ωB97M-V//ωB97X-D3(BJ) predicts that gaseous SnCl(NHMe2) (name: chloro(dimethylamine)tin) (remark: not checked against measurements) has an adiabatic electron affinity (the anion is in loosely held pieces) of 0.72 eV.